Calculated properties

With PBE force theorem, Monte Carlo, we obtain for SnCrLiSe4 [P2/m] (transition: Néel) a Néel temperature by the force theorem of 85 K.